Relaxed structures from a DFT study of the N vacancy at the threading edge (a-type) dislocation in GaN (P63mc)

They can include metastable forms and reference structures, such as a clean host or a free molecule. Learned potentials proposed many of the starting structures, and made any amorphous part.

The defect in the dipole's cell (Ga340N339, charge -3), relaxed in r2SCAN:
679
Lattice="27.1075 0 -0.0001 1.6682 27.6389 -0.0003 0 0 10.3674" pbc="T T T"
Ga 22.774 0.131 0.001
Ga 26.156 0.286 0.008
Ga 16.016 0.372 0
Ga 2.47 0.505 0.006
Ga 12.619 0.574 0.002
Ga 5.875 0.685 0.005
Ga 9.238 0.717 0.004
Ga 21.118 2.874 0.001
Ga 24.424 2.906 0.003
Ga 0.677 3.049 0.006
Ga 17.807 2.952 -0.001
Ga 14.438 3.133 0
Ga 4.097 3.259 0.006
Ga 11.023 3.344 0
Ga 7.564 3.464 0.005
Ga 19.521 5.643 -0.001
Ga 22.761 5.617 0
Ga 26.02 5.676 0
Ga 2.228 5.824 -0.001
Ga 21.176 8.392 -0.001
Ga 24.302 8.4 -0.001
Ga 18.061 8.466 0.001
Ga 27.412 8.497 0.002
Ga 14.981 8.609 0.001
Ga 3.35 8.693 0.005
Ga 16.651 11.367 0.001
Ga 13.659 11.565 0.001
Ga 15.243 14.325 0
Ga 12.254 14.531 0.003
Ga 6.134 14.599 0.001
Ga 9.205 14.637 0.003
Ga 13.814 17.266 0.003
Ga 7.667 17.4 0.003
Ga 10.755 17.38 0.005
Ga 15.445 20.001 0.001
Ga 6.08 20.137 0.003
Ga 12.345 20.119 0.005
Ga 9.216 20.168 0.005
Ga 24.884 22.147 0.012
Ga 4.368 22.817 0
Ga 14.039 22.826 0
Ga 7.604 22.902 0.003
Ga 10.826 22.903 0.003
Ga 22.769 24.957 0.002
Ga 26.195 25.117 0.014
Ga 2.529 25.4 0.002
Ga 15.856 25.455 -0.001
Ga 5.9 25.57 0.003
Ga 9.219 25.639 0.003
Ga 12.523 25.597 0.002
N 21.172 8.394 1.95
N 24.302 8.4 1.949
N 27.417 8.502 1.949
N 14.971 8.626 1.95
N 3.357 8.707 1.946
N 11.964 8.845 1.937
N 6.2 9.11 1.907
N 9.147 9.217 1.892
N 19.678 11.237 1.941
N 22.731 11.176 1.935
N 25.785 11.238 1.934
N 1.688 11.429 1.938
N 16.652 11.386 1.945
N 13.662 11.586 1.943
N 4.624 11.741 1.93
N 7.658 11.918 1.926
N 10.723 11.851 1.928
N 21.233 13.993 1.924
N 24.25 13.967 1.909
N 18.234 14.148 1.936
N 27.245 14.151 1.923
N 15.249 14.347 1.943
N 3.099 14.43 1.932
N 6.129 14.612 1.936
N 9.211 14.649 1.939
N 12.266 14.551 1.941
N 22.771 16.748 1.904
N 19.807 16.884 1.914
N 25.724 16.858 1.895
N 1.564 17.14 1.916
N 16.831 17.108 1.938
N 4.59 17.326 1.936
N 13.82 17.284 1.944
N 7.671 17.407 1.944
N 10.761 17.391 1.946
N 21.556 19.557 1.893
N 18.527 19.841 1.932
N 26.926 19.809 1.915
N 2.942 20.021 1.937
N 15.452 20.011 1.945
N 6.076 20.136 1.947
N 24.941 22.356 1.914
N 20.463 22.491 1.91
N 28.229 22.632 1.94
N 17.24 22.68 1.944
N 19.414 0.147 1.97
N 22.762 0.122 1.972
N 16.005 0.348 1.964
N 26.169 0.277 1.972
N 2.48 0.481 1.969
N 12.614 0.548 1.966
N 5.881 0.668 1.973
N 9.237 0.701 1.973
N 17.801 2.938 1.966
N 21.113 2.865 1.966
N 24.421 2.892 1.968
N 0.684 3.029 1.97
N 14.431 3.11 1.965
N 4.102 3.231 1.974
N 11.021 3.313 1.971
N 7.565 3.457 1.985
N 19.515 5.638 1.961
N 22.76 5.611 1.961
N 16.253 5.743 1.963
N 26.025 5.665 1.964
N 2.24 5.812 1.97
N 12.933 5.92 1.965
N 5.654 6.077 1.982
N 9.517 6.206 1.974
N 18.055 8.475 1.951
N 12.349 20.125 1.95
N 9.218 20.17 1.951
N 4.375 22.805 1.952
N 14.036 22.82 1.953
N 7.608 22.894 1.956
N 10.826 22.897 1.957
N 22.706 24.952 1.977
N 19.219 25.229 1.96
N 26.237 25.151 1.975
N 2.553 25.38 1.962
N 15.843 25.434 1.959
N 5.912 25.552 1.964
N 9.223 25.625 1.965
N 12.52 25.582 1.963
Ga 24.283 15.801 2.543
Ga 19.45 1.996 2.593
Ga 22.769 1.967 2.596
Ga 26.129 2.104 2.599
Ga 16.081 2.18 2.594
Ga 2.425 2.307 2.602
Ga 12.686 2.384 2.597
Ga 5.86 2.515 2.605
Ga 9.269 2.556 2.602
Ga 21.133 4.706 2.594
Ga 24.401 4.731 2.596
Ga 17.864 4.78 2.593
Ga 0.607 4.859 2.599
Ga 14.549 4.943 2.593
Ga 3.99 5.057 2.607
Ga 11.151 5.149 2.598
Ga 7.521 5.308 2.644
Ga 19.592 7.482 2.595
Ga 22.742 7.453 2.594
Ga 25.892 7.505 2.596
Ga 1.91 7.637 2.6
Ga 16.461 7.583 2.595
Ga 13.37 7.738 2.596
Ga 4.953 7.846 2.605
Ga 10.381 7.948 2.595
Ga 21.193 10.236 2.59
Ga 24.277 10.243 2.589
Ga 18.125 10.32 2.594
Ga 27.344 10.346 2.591
Ga 15.092 10.471 2.595
Ga 3.254 10.552 2.594
Ga 12.099 10.68 2.593
Ga 6.181 10.914 2.598
Ga 9.177 10.995 2.593
Ga 22.743 13.013 2.579
Ga 19.702 13.078 2.586
Ga 25.793 13.079 2.577
Ga 16.689 13.232 2.591
Ga 1.688 13.278 2.584
Ga 13.697 13.43 2.593
Ga 4.652 13.564 2.593
Ga 7.674 13.718 2.596
Ga 10.714 13.658 2.596
Ga 21.274 15.832 2.569
Ga 18.268 15.99 2.586
Ga 27.254 16.008 2.565
Ga 15.278 16.194 2.591
Ga 3.11 16.27 2.586
Ga 6.139 16.435 2.594
Ga 12.265 16.378 2.596
Ga 9.208 16.469 2.597
Ga 23.103 18.598 2.559
Ga 19.961 18.697 2.564
Ga 25.449 18.741 2.559
Ga 1.42 18.979 2.566
Ga 16.941 18.951 2.584
Ga 13.872 19.118 2.592
Ga 4.523 19.158 2.587
Ga 7.647 19.237 2.594
Ga 10.77 19.221 2.595
Ga 26.593 21.637 2.565
Ga 18.767 21.668 2.582
Ga 2.765 21.847 2.585
Ga 15.601 21.843 2.587
Ga 6 21.967 2.59
Ga 9.212 22.003 2.593
Ga 12.411 21.958 2.592
Ga 24.562 24.058 2.6
Ga 20.893 24.278 2.585
Ga 27.991 24.429 2.587
Ga 17.48 24.498 2.585
Ga 4.257 24.627 2.59
Ga 7.575 24.727 2.593
Ga 10.859 24.733 2.593
Ga 14.148 24.652 2.589
Ga 22.765 26.824 2.592
Ga 26.163 26.962 2.6
Ga 19.336 27.056 2.589
Ga 2.473 27.196 2.597
Ga 15.936 27.263 2.592
Ga 5.874 27.385 2.596
Ga 12.564 27.423 2.594
Ga 9.228 27.467 2.596
Ga 7.704 8.415 2.725
Ga 21.694 21.26 2.675
N 19.593 7.478 4.543
N 22.74 7.452 4.542
N 25.89 7.503 4.542
N 1.901 7.629 4.54
N 16.469 7.575 4.541
N 13.394 7.724 4.535
N 4.933 7.824 4.534
N 10.423 7.921 4.522
N 7.719 8.129 4.525
N 21.189 10.219 4.533
N 24.281 10.225 4.531
N 18.118 10.299 4.536
N 27.356 10.323 4.532
N 15.085 10.447 4.537
N 3.272 10.525 4.533
N 12.094 10.659 4.531
N 6.205 10.862 4.518
N 9.17 10.956 4.509
N 19.686 13.047 4.525
N 22.742 12.985 4.517
N 25.808 13.046 4.515
N 1.718 13.241 4.524
N 16.669 13.201 4.533
N 13.68 13.403 4.535
N 4.682 13.528 4.525
N 10.704 13.633 4.528
N 7.684 13.692 4.524
N 21.242 15.788 4.499
N 24.29 15.759 4.475
N 18.235 15.949 4.524
N 27.293 15.955 4.5
N 3.147 16.23 4.524
N 15.256 16.164 4.535
N 6.161 16.41 4.531
N 12.252 16.355 4.536
N 9.211 16.45 4.534
N 22.862 18.536 4.526
N 19.842 18.66 4.486
N 25.696 18.672 4.531
N 1.55 18.94 4.499
N 16.892 18.926 4.529
N 4.578 19.139 4.53
N 13.851 19.102 4.538
N 7.667 19.225 4.539
N 10.769 19.209 4.541
N 21.743 21.31 4.492
N 26.772 21.641 4.498
N 18.736 21.669 4.535
N 15.582 21.842 4.543
N 2.828 21.855 4.538
N 6.026 21.973 4.545
N 9.221 22.006 4.548
N 12.407 21.959 4.547
N 19.445 2.028 4.559
N 22.773 2.004 4.562
N 26.134 2.142 4.561
N 16.077 2.214 4.556
N 2.434 2.35 4.564
N 12.684 2.417 4.561
N 5.868 2.546 4.573
N 9.269 2.58 4.572
N 21.132 4.724 4.554
N 17.863 4.797 4.553
N 24.403 4.753 4.555
N 0.607 4.884 4.558
N 14.554 4.963 4.553
N 3.994 5.089 4.568
N 11.158 5.174 4.562
N 7.548 5.324 4.598
N 24.519 24.145 4.565
N 20.874 24.318 4.551
N 17.472 24.523 4.551
N 28.01 24.495 4.553
N 4.274 24.663 4.553
N 7.585 24.748 4.555
N 10.862 24.749 4.555
N 14.145 24.671 4.553
N 22.757 26.875 4.568
N 26.163 27.007 4.566
N 19.326 27.101 4.555
N 2.486 27.25 4.559
N 15.931 27.298 4.556
N 5.886 27.422 4.562
N 12.563 27.448 4.56
N 9.234 27.492 4.562
Ga 22.793 16.751 5.126
Ga 25.718 16.881 5.126
Ga 21.423 19.565 5.121
Ga 27.055 19.838 5.132
Ga 22.775 0.13 5.185
Ga 19.429 0.159 5.182
Ga 26.155 0.285 5.189
Ga 16.015 0.373 5.184
Ga 2.47 0.506 5.19
Ga 12.618 0.574 5.186
Ga 5.875 0.686 5.189
Ga 9.238 0.717 5.188
Ga 21.119 2.874 5.184
Ga 24.424 2.906 5.186
Ga 0.677 3.049 5.188
Ga 17.807 2.952 5.183
Ga 14.438 3.133 5.183
Ga 4.097 3.259 5.189
Ga 11.023 3.344 5.184
Ga 7.564 3.464 5.188
Ga 19.521 5.643 5.182
Ga 22.761 5.617 5.183
Ga 16.262 5.748 5.18
Ga 26.02 5.676 5.184
Ga 2.228 5.824 5.183
Ga 12.941 5.928 5.174
Ga 5.651 6.095 5.18
Ga 9.499 6.243 5.169
Ga 21.176 8.391 5.183
Ga 24.302 8.4 5.183
Ga 18.061 8.466 5.184
Ga 27.412 8.497 5.185
Ga 14.981 8.608 5.185
Ga 3.35 8.693 5.188
Ga 11.978 8.822 5.182
Ga 6.238 9.056 5.175
Ga 9.13 9.167 5.164
Ga 19.68 11.227 5.18
Ga 22.736 11.174 5.177
Ga 25.791 11.236 5.177
Ga 1.695 11.419 5.18
Ga 16.65 11.366 5.184
Ga 13.659 11.565 5.184
Ga 4.643 11.717 5.181
Ga 10.71 11.826 5.182
Ga 7.661 11.896 5.182
Ga 21.239 13.989 5.169
Ga 24.261 13.982 5.163
Ga 18.23 14.125 5.178
Ga 27.254 14.152 5.166
Ga 15.242 14.325 5.183
Ga 3.112 14.413 5.177
Ga 12.254 14.531 5.186
Ga 6.135 14.599 5.184
Ga 9.206 14.637 5.186
Ga 19.807 16.863 5.166
Ga 1.562 17.13 5.166
Ga 16.827 17.086 5.177
Ga 4.59 17.317 5.18
Ga 13.813 17.266 5.186
Ga 7.668 17.4 5.186
Ga 10.755 17.38 5.188
Ga 18.494 19.828 5.165
Ga 2.972 20.023 5.172
Ga 15.441 20 5.181
Ga 6.082 20.137 5.184
Ga 12.344 20.119 5.187
Ga 9.216 20.168 5.187
Ga 24.886 22.154 5.234
Ga 20.482 22.488 5.154
Ga 28.223 22.65 5.178
Ga 17.244 22.684 5.174
Ga 4.369 22.817 5.182
Ga 14.037 22.826 5.184
Ga 7.604 22.903 5.186
Ga 10.825 22.904 5.187
Ga 22.772 24.954 5.185
Ga 26.19 25.113 5.2
Ga 19.244 25.255 5.181
Ga 2.529 25.402 5.187
Ga 15.854 25.456 5.183
Ga 5.9 25.57 5.186
Ga 9.219 25.639 5.187
Ga 12.523 25.598 5.185
Ga 24.212 19.797 5.29
N 22.745 16.641 7.046
N 21.347 19.523 7.034
N 16.005 0.348 7.148
N 17.8 2.938 7.149
N 21.111 2.867 7.149
N 14.431 3.11 7.149
N 19.515 5.638 7.144
N 22.759 5.611 7.144
N 16.252 5.741 7.146
N 26.026 5.666 7.147
N 12.932 5.92 7.149
N 21.172 8.392 7.133
N 24.302 8.399 7.132
N 18.053 8.471 7.135
N 27.417 8.501 7.133
N 14.97 8.624 7.133
N 3.358 8.707 7.13
N 11.964 8.844 7.121
N 6.201 9.109 7.09
N 9.147 9.217 7.075
N 19.674 11.226 7.123
N 22.73 11.17 7.118
N 25.786 11.233 7.117
N 1.69 11.425 7.121
N 16.65 11.381 7.128
N 13.661 11.584 7.126
N 4.625 11.74 7.114
N 10.723 11.85 7.111
N 7.658 11.917 7.109
N 21.22 13.966 7.104
N 24.251 13.959 7.096
N 18.226 14.135 7.119
N 27.25 14.141 7.104
N 15.245 14.343 7.126
N 3.102 14.426 7.115
N 12.264 14.55 7.124
N 6.131 14.61 7.119
N 9.211 14.648 7.122
N 25.726 16.806 7.054
N 19.784 16.864 7.104
N 1.568 17.14 7.107
N 16.817 17.104 7.122
N 4.597 17.324 7.12
N 13.813 17.283 7.128
N 7.673 17.406 7.127
N 10.759 17.391 7.129
N 18.45 19.845 7.112
N 27.089 19.849 7.068
N 3.003 20.03 7.115
N 15.421 20.015 7.126
N 6.098 20.139 7.129
N 12.34 20.127 7.133
N 9.222 20.171 7.133
N 20.45 22.487 7.102
N 25.089 22.476 7.098
N 17.23 22.685 7.128
N 28.272 22.65 7.125
N 4.394 22.813 7.134
N 14.031 22.823 7.137
N 7.615 22.897 7.139
N 10.827 22.9 7.14
N 19.221 25.228 7.145
N 2.562 25.39 7.146
N 15.843 25.436 7.143
N 5.916 25.557 7.147
N 9.224 25.627 7.149
N 12.52 25.584 7.147
N 19.414 0.149 7.153
N 22.763 0.129 7.156
N 26.179 0.293 7.154
N 2.484 0.486 7.153
N 12.614 0.549 7.15
N 5.882 0.67 7.157
N 9.238 0.702 7.157
N 24.422 2.895 7.152
N 0.688 3.035 7.153
N 4.104 3.233 7.158
N 11.022 3.313 7.154
N 7.565 3.458 7.169
N 2.241 5.813 7.153
N 5.655 6.077 7.166
N 9.516 6.206 7.158
N 22.713 24.957 7.162
N 26.261 25.196 7.158
N 24.162 19.56 7.285
Ga 24.281 15.784 7.747
Ga 22.766 18.419 7.689
Ga 25.741 18.633 7.67
Ga 26.652 21.648 7.748
Ga 19.45 1.997 7.777
Ga 22.767 1.972 7.779
Ga 26.134 2.114 7.783
Ga 16.081 2.18 7.778
Ga 2.427 2.311 7.786
Ga 12.686 2.385 7.781
Ga 5.861 2.517 7.788
Ga 9.269 2.557 7.786
Ga 21.132 4.707 7.778
Ga 24.401 4.733 7.78
Ga 17.863 4.78 7.777
Ga 0.608 4.862 7.783
Ga 14.548 4.942 7.777
Ga 3.991 5.058 7.79
Ga 11.151 5.149 7.781
Ga 7.522 5.309 7.828
Ga 19.591 7.48 7.778
Ga 22.742 7.453 7.778
Ga 25.893 7.505 7.779
Ga 1.911 7.637 7.784
Ga 16.459 7.581 7.779
Ga 13.369 7.737 7.78
Ga 4.953 7.845 7.789
Ga 10.38 7.948 7.779
Ga 21.192 10.232 7.774
Ga 24.278 10.24 7.773
Ga 18.122 10.314 7.778
Ga 27.346 10.343 7.776
Ga 3.255 10.55 7.778
Ga 15.089 10.469 7.779
Ga 12.098 10.679 7.777
Ga 6.181 10.913 7.781
Ga 9.177 10.994 7.777
Ga 22.742 13.005 7.762
Ga 19.691 13.061 7.772
Ga 25.795 13.072 7.762
Ga 16.682 13.225 7.775
Ga 1.693 13.271 7.769
Ga 13.693 13.428 7.777
Ga 4.655 13.562 7.777
Ga 7.675 13.717 7.78
Ga 10.713 13.657 7.78
Ga 21.236 15.784 7.762
Ga 18.245 15.972 7.768
Ga 27.268 15.983 7.757
Ga 15.267 16.189 7.775
Ga 3.118 16.265 7.768
Ga 6.144 16.432 7.778
Ga 12.26 16.376 7.78
Ga 9.209 16.467 7.781
Ga 19.835 18.68 7.775
Ga 16.891 18.949 7.771
Ga 1.513 18.99 7.767
Ga 13.854 19.118 7.777
Ga 4.559 19.157 7.774
Ga 7.658 19.236 7.779
Ga 10.768 19.22 7.779
Ga 21.651 21.194 7.819
Ga 18.749 21.666 7.764
Ga 15.593 21.844 7.77
Ga 2.793 21.853 7.764
Ga 6.011 21.969 7.774
Ga 9.215 22.004 7.777
Ga 12.409 21.959 7.775
Ga 24.6 24.105 7.798
Ga 20.901 24.27 7.77
Ga 27.998 24.442 7.766
Ga 17.48 24.5 7.769
Ga 4.263 24.633 7.773
Ga 7.577 24.729 7.776
Ga 10.859 24.735 7.776
Ga 14.148 24.654 7.773
Ga 22.765 26.828 7.774
Ga 26.175 26.991 7.784
Ga 19.337 27.054 7.773
Ga 2.477 27.204 7.78
Ga 15.936 27.264 7.776
Ga 5.877 27.388 7.78
Ga 12.564 27.424 7.778
Ga 9.229 27.468 7.78
Ga 7.704 8.414 7.909
Ga 24.2 19.939 9.483
N 22.831 18.501 9.614
N 25.723 18.646 9.604
N 21.759 21.292 9.639
N 19.445 2.028 9.743
N 22.772 2.005 9.746
N 26.134 2.143 9.746
N 16.077 2.213 9.74
N 2.434 2.35 9.748
N 12.685 2.416 9.745
N 21.132 4.724 9.737
N 17.863 4.797 9.737
N 24.403 4.753 9.739
N 0.607 4.885 9.742
N 14.555 4.963 9.737
N 11.158 5.174 9.746
N 19.593 7.478 9.727
N 22.74 7.452 9.726
N 25.89 7.504 9.726
N 1.901 7.629 9.724
N 16.47 7.575 9.725
N 13.394 7.724 9.719
N 4.933 7.824 9.718
N 10.423 7.921 9.706
N 7.719 8.129 9.709
N 21.189 10.219 9.717
N 24.281 10.225 9.715
N 18.118 10.3 9.721
N 27.356 10.324 9.716
N 15.086 10.448 9.721
N 3.271 10.527 9.718
N 12.095 10.659 9.715
N 6.204 10.863 9.701
N 9.17 10.956 9.693
N 19.688 13.049 9.711
N 22.741 12.985 9.699
N 25.809 13.047 9.699
N 1.715 13.244 9.709
N 16.67 13.201 9.718
N 13.681 13.404 9.72
N 4.681 13.528 9.71
N 10.704 13.633 9.712
N 7.683 13.692 9.708
N 21.256 15.793 9.693
N 24.288 15.766 9.674
N 18.238 15.95 9.707
N 27.279 15.962 9.69
N 3.146 16.23 9.705
N 15.257 16.165 9.719
N 6.16 16.411 9.715
N 12.252 16.356 9.72
N 9.211 16.45 9.718
N 19.863 18.672 9.706
N 1.536 18.948 9.709
N 16.897 18.928 9.718
N 4.574 19.14 9.719
N 13.854 19.102 9.725
N 7.666 19.225 9.724
N 10.769 19.209 9.726
N 26.771 21.626 9.702
N 18.745 21.67 9.717
N 15.586 21.842 9.727
N 2.829 21.855 9.721
N 6.026 21.972 9.73
N 9.221 22.005 9.732
N 12.408 21.959 9.731
N 20.88 24.312 9.735
N 17.473 24.523 9.735
N 28.01 24.49 9.736
N 4.275 24.663 9.737
N 7.585 24.748 9.739
N 10.862 24.749 9.739
N 14.146 24.67 9.737
N 19.328 27.098 9.739
N 2.486 27.249 9.744
N 15.931 27.297 9.74
N 5.886 27.422 9.746
N 12.563 27.448 9.744
N 9.234 27.492 9.746
N 5.868 2.546 9.757
N 9.269 2.579 9.755
N 3.995 5.089 9.752
N 7.548 5.324 9.782
N 24.523 24.149 9.763
N 22.757 26.875 9.751
N 26.165 27.011 9.754
Ga 9.13 9.167 10.348
Ga 24.261 13.982 10.347
Ga 25.706 16.905 10.338
Ga 1.561 17.127 10.348
Ga 21.483 19.565 10.341
Ga 27.005 19.814 10.347
Ga 20.503 22.475 10.323
Ga 19.429 0.16 10.366
Ga 16.262 5.748 10.364
Ga 12.941 5.928 10.358
Ga 5.65 6.095 10.364
Ga 9.499 6.243 10.353
Ga 11.978 8.822 10.366
Ga 6.238 9.056 10.359
Ga 19.681 11.228 10.366
Ga 22.736 11.175 10.362
Ga 25.791 11.237 10.362
Ga 1.694 11.421 10.365
Ga 4.642 11.717 10.365
Ga 10.71 11.826 10.366
Ga 7.661 11.896 10.366
Ga 21.242 13.992 10.358
Ga 18.232 14.127 10.364
Ga 27.25 14.157 10.355
Ga 3.111 14.414 10.362
Ga 22.805 16.769 10.354
Ga 19.812 16.863 10.351
Ga 16.83 17.086 10.363
Ga 4.588 17.316 10.365
Ga 18.504 19.833 10.356
Ga 2.965 20.025 10.364
Ga 28.226 22.643 10.36
Ga 17.25 22.683 10.358
Ga 19.247 25.251 10.362
